{"compound": "ZrCl4–graphite(0001) adsorption system", "system": "coverage 0.77 per nm², intact", "method": "r2SCAN+rVV10", "minimum nonbonded Zr(ads)···C(surf) distance [Å]": 4.02, "largest change in Zr-Cl bond length on adsorption [Å]": 0.004}